DFT results

When gallium selenide (0001) (P6_3/mmc) deposited on aluminum phosphide (111)A is calculated with r2SCAN+rVV10, the W_sep is 0.442 J m-2, the shortest distance across the interface is 2.78 Å and the interfacial dipole is -0.638 eV.
When dicobalt boride (101) deposited on lithium peroxide (10-10) is calculated with r2SCAN+rVV10 (remark: this method failed a lab check: work of separation), the W_sep is 2.59 J m-2.